Computed values

gaseous ReH2, name: rhenium dihydride
functional: r2SCAN-D4//ωB97X-D3(BJ)
remark: a ground state's spin is unsure
electronic energy of the S = 3/2 state relative to the S = 5/2 state: 0.26 eV

Al(111) (clean surface), Si atom (bonded to N and 3 C) of intact adsorbed SiMe3(NMe2), coverage 0.91 per nm²
functional: r2SCAN ΔSCF on r2SCAN+rVV10 geometries
remark: not checked against measurements; the hole is probably overscreened in this small cell
core-level Si 2p3/2 binding-energy shift (relative to Si bonded to N and 3 C in gaseous SiMe3(NMe2), after adding the adsorbate-free surface's work function): 0.15 eV
final-state (screening) part of the Si 2p3/2 shift (relative to Si bonded to N and 3 C in gaseous SiMe3(NMe2), after adding the adsorbate-free surface's work function): -1.61 eV